Computed values

## clean (0001) facet of Ru, reaction RuO4 → RuO4* (between the inhibitors) at a full inhibitor layer of butanoic acid (bound by nPrCOOH → C4H7O2* + ½ H2; 6.3 per nm²), less one molecule per cell,, 1.57 nm² surface unit cell, gas-phase pressure of 10 Pa
transition-state theory on optB88-vdW//r2SCAN+rVV10 results
remark: not checked against measurements; from a constrained structure, not a true saddle; its electronic state is in doubt; the adsorbed precursor is ionized, so this holds only at about one per cell; the inhibitors move aside, over an unknown barrier; the top may be a constrained point on the way into the layer; with estimated vibrations
lg(r$_{net}$ / s⁻¹) per site, competing pathways excluded, T = 150 °C: 1.3
lg(r$_{net}$ / s⁻¹) per site, competing pathways excluded, T = 250 °C: 1.2
lg(r$_{net}$ / s⁻¹) per site, competing pathways excluded, T = 350 °C: 1.1

## a-HfO$_{2}$ (6.7 OH/nm²), reaction [C6H6N]* + InMe3 → Me* + [C6H6N]InMe2 (InMe3 = trimethylindium) at a full inhibitor layer of aniline (bound by aniline + OH* → C6H6N* + H2O; 4.2 per nm²), 1.19 nm² surface unit cell, gas-phase pressure of 10 Pa
transition-state theory on optB88-vdW//r2SCAN+rVV10 results
remark: not checked against measurements; one patch of a glass that a learned potential made; with estimated vibrations
log10 of the rate constant from the adsorbed state in s⁻¹ at 250 °C: -7.2

## clean TiN(100), reaction SiH3(NSi2H6) → SiH3* + NSi2H6* at a full inhibitor layer of aniline (bound by aniline → C6H6N* + ½ H2; 4.5 per nm²), less one molecule per cell,, 1.78 nm² surface unit cell, gas-phase pressure of 10 Pa
transition-state theory on r2SCAN+rVV10 results
remark: not checked against measurements; from a constrained structure, not a true saddle; the top may be a constrained point on the way into the layer; with estimated vibrations
Arrhenius activation energy E$_{a}$ with the adsorbed state as initial state, T = 250 °C: 0.87 eV
log10 A (s⁻¹), reaction from the adsorbed state, 250 °C: 16.0
log10 of the rate constant from the adsorbed state in s⁻¹ at 250 °C: 7.7
log10(k$_{rev}$/s⁻¹) at 250 °C: 11.7
lg(r$_{f}$ / s⁻¹) per site, reverse reaction excluded, T = 250 °C: 3.7

## clean (111) facet of Cu, H2O adsorbed on a full inhibitor layer of 1,2,4-triazole (bound by triazole → C2H2N3* + ½ H2; 5.4 per nm²), A = 1.48 nm² per cell
rev-vdW-DF2//r2SCAN+rVV10 results
remark: r2SCAN+rVV10 missed its lab check on layers' densities and losses; includes a rearrangement of the surface
molecular adsorption energy, E(surface + molecule) − E(surface) − E(molecule): -0.17 eV

## dehydrated amorphous SiO$_{2}$ with 1.4 free OH groups per nm² and strained, exposed Si atoms, reaction Ru(EtCp)2 → RuC14H17* + H* (Ru(EtCp)2 = bis(ethylcyclopentadienyl)ruthenium) at a full inhibitor layer of butanethiol (bound by BuSH → C4H9S* + H*; 0.7 per nm²), A = 1.45 nm² per cell
rev-vdW-DF2//r2SCAN+rVV10 results
remark: not checked against measurements; one patch of a glass that a learned potential made; the slab has a lower form
ΔE$_{r}$ for forming the adsorbed products from the non-interacting reactants: 0.14 eV

## clean (110) facet of W, reaction HfCl4 → HfCl3* + Cl* at a full inhibitor layer of octylphosphonic acid (bound by OctPO3H2 → PC8H18O3* + ½ H2; 5.4 per nm²), less one molecule per cell,, 1.48 nm² surface unit cell, gas-phase pressure of 10 Pa
transition-state theory on rev-vdW-DF2//r2SCAN+rVV10 results
remark: not checked against measurements; a structure isn't fully relaxed; an upper limit; from a constrained structure, not a true saddle; the reference layer relaxed to a lower form; the top may be a constrained point on the way into the layer; the true top may be higher; with estimated vibrations
Arrhenius activation energy E$_{a}$ with the adsorbed state as initial state, T = 250 °C: 2.13 eV
log10 of the rate constant from the adsorbed state in s⁻¹ at 250 °C: -8.9
log10 of the fraction of impinging molecules that react at 250 °C: -23.1

## clean (110) facet of Mo, reaction MoO2Cl2 → MoO2Cl2* (between the inhibitors) at a full inhibitor layer of CF3C2H4SH (bound by CF3C2H4SH → C3H4SF3* + ½ H2; 5.9 per nm²), 1.54 nm² surface unit cell, gas-phase pressure of 10 Pa
transition-state theory on r2SCAN+rVV10 results
remark: not checked against measurements; from a constrained structure, not a true saddle; the inhibitors move aside, over an unknown barrier; the top may be a constrained point on the way into the layer; with estimated vibrations
log10 A (s⁻¹), reaction from the adsorbed state, 400 °C: 12.2
log10 of the rate constant from the adsorbed state in s⁻¹ at 400 °C: -10.6